crystal	symmetry	system	theory	result
Rh6InAl4Sn	Pmmm	-	r2SCAN	density 9.25 g/cc; ΔE vs. competing phases 48 meV per atom; cohesion energy 5.29 eV atom⁻¹; electronic DOS g(E_F) 0.25 per eV per atom
ordered Cs1.5Rb0.5H	R-3m	-	r²SCAN+rVV10	net spin moment 0.0 μB per atom
CoILa3Si3	R3m	(0001)-oriented surface	r2SCAN	specific surface energy 0.4 J/m²
AcBa16Cu7O48TaTe7	P4/m	-	r²SCAN+U	net spin moment 0.0 μB per atom